First-principles data

r2SCANh gives In3GaAlPAs4 [Cm] (remark: doubtful: it includes the strain energy of another functional's geometry) an energy relative to the composition-weighted average of Ga4AlPAs4 and In4AlPAs4 in their Imm2 forms of 5.93 meV atom⁻¹.